Computed values

B3LYP-D4/C-PCM predicts that the intermediate in the aqueous cleavage of the Si-O bond of Si(OSi(OH)3)(OH)2-OSi(OH)3 (a cluster model of SiO2) by F⁻ (3 further explicit waters, etchant at 1 mol/L, associative path; at this point: adduct) has a Si(central)–O(leaving) bond length of 1.732 Å, a new Si–F bond length of 1.739 Å and a ∠(new ligand–central atom–leaving group) of 178 deg.